| formula | space group | theory | elastic constant C$_{44}$ [GPa] | elastic constant C$_{55}$ [GPa] | elastic constant C$_{66}$ [GPa] | elastic constant C$_{15}$ [GPa] | elastic constant C$_{25}$ [GPa] | elastic constant C$_{35}$ [GPa] |
|---|---|---|---|---|---|---|---|---|
| Cu$_2$Sc$_3$Si$_4$ | C2/m, no. 12 | r²SCAN | 77.0 | 55.0 | 96.6 | -26.0 | 8.6 | -17.0 |